{"formula": "NbGa₂₄B₇N₃₂", "sg": "P1, No. 1", "xc": "DFT-r2SCAN", "density [g/cm^3]": 5.64, "formation energy with respect to competing phases [meV atom⁻¹]": 233, "atomisation energy per atom [eV/atom]": 4.84}
{"formula": "barium hafnium oxide (Ba₄Hf₃O₁₀)", "sg": "I4/mmm, No. 139", "xc": "DFT-r2SCAN", "density [g/cm^3]": 7.86, "formation energy with respect to competing phases [meV atom⁻¹]": 0, "atomisation energy per atom [eV/atom]": 6.83}
{"formula": "zirconium palladium silicide (ZrPdSi)", "sg": "Pnma, No. 62", "xc": "DFT-r2SCAN", "density [g/cm^3]": 7.61, "formation energy with respect to competing phases [meV atom⁻¹]": -110, "atomisation energy per atom [eV/atom]": 5.86, "density of states at the Fermi energy [per eV per atom]": 0.07}
{"formula": "Nb3Co2Si", "sg": "Fd-3m", "xc": "DFT-r2SCAN", "density [g/cm^3]": 8.16, "atomisation energy per atom [eV/atom]": 5.91, "density of states at the Fermi energy [per eV per atom]": 0.748}